According to HSE06 hybrid DFT, Zn4SiGe3N8 [P1] (remark: doubtful: it includes the strain energy of another functional's geometry) has a mixing enthalpy with respect to Pna21 ZnSiN2 and Pna21 ZnGeN2 of 3.694 meV per atom.